First-principles data

Crystal & System & Theory & Remark & Isotropic ¹³C hyperfine coupling a [MHz] & Axial ¹³C hyperfine coupling b (A∥ = a + 2b) [MHz] & Net spin on the atom (in its Voronoi cell) [electrons] \\
\hline
4H-SiC & silicon-site titanium next to silicon-site magnesium, 4H polytype, charge 0, spin 1, on the quasi-cubic site of Si and the quasi-cubic site of Si, about C1 symmetry, nucleus: C with 3 Si at 1.84 to 1.87 Å and 1 Mg at 2.14 Å, 3.5 Å from the atom with the most spin & PBEsol on HSE06 geometries & the ground state is unsure & 10.2 & 14.5 & 0.319 \\
diamond (C) & carbon interstitial next to substitutional beryllium, charge -1, spin 1/2, about C1 symmetry, nucleus: C with 3 C at 1.25 to 1.45 Å and 1 Be at 1.82 Å, part of the defect, 1.25 Å from the atom with the most spin & DD-PBE0 on HSE06 geometries & this charge is never the stable one & -25.3 & -6.55 & -0.026 \\